Calculated properties

At the r2SCAN ΔSCF on r2SCAN+rVV10 geometries level, a surface O atom (bonded to H and 2 Al, and to C of the adsorbate; donating 2 H bonds to O; level with the adsorbate-free surface's top heavy atom) beside intact adsorbed CH2 on hydroxyl-terminated α-Al₂O₃(0001) at a bridging OH coverage of 15.3 nm⁻² (adsorbed at an areal density of 0.73/nm²) (remark: at best metastable, as a reacted form is lower) shows an O 1s core-electron binding energy (CEBE) from the adsorbate-free substrate's vacuum level on a scale anchored to one measured line of 537.18 eV, a XPS chemical shift of O 1s from the substrate component of 2.94 eV, an initial-state O 1s chemical shift referenced to the substrate signal of 2.52 eV and a final-state (screening) contribution to the O 1s binding energy shift from the substrate line of 0.42 eV.